{"compound": "Sc2Ga3N5", "space_group": "Cmc21", "method": "r2SCAN", "V/N [Å³/atom]": 12}
{"compound": "LaNiB", "space_group": "P21/c", "method": "r2SCAN", "V/N [Å³/atom]": 17}
{"compound": "hexagonal lithium zinc antimonide", "method": "r2SCAN+rVV10", "V/N [Å³/atom]": 20}
{"compound": "CoPd7Si4", "space_group": "P-6", "method": "r2SCAN", "V/N [Å³/atom]": 14}
{"compound": "VRh2Pt", "space_group": "P4/mmm", "method": "r2SCAN", "V/N [Å³/atom]": 14}
{"compound": "SrNbVO6", "space_group": "C2", "method": "r2SCAN", "V/N [Å³/atom]": 14}
{"compound": "ScTi4Mn2", "space_group": "I4/mmm", "method": "PBEsol", "V/N [Å³/atom]": 15}
{"compound": "Mo3O8", "space_group": "P21/c", "method": "r2SCAN+U", "V/N [Å³/atom]": 16}
{"compound": "LuCuO3", "space_group": "Cmc21", "method": "r2SCAN+U", "V/N [Å³/atom]": 12}
{"compound": "Sr5P3", "space_group": "R-3m", "method": "r2SCAN", "V/N [Å³/atom]": 31}
{"compound": "Sr2Ag2BiAs", "space_group": "Pmmn", "method": "r2SCAN+rVV10", "V/N [Å³/atom]": 27}
{"compound": "BaLa2SnTe2", "space_group": "P-3m1", "method": "r2SCAN", "V/N [Å³/atom]": 38}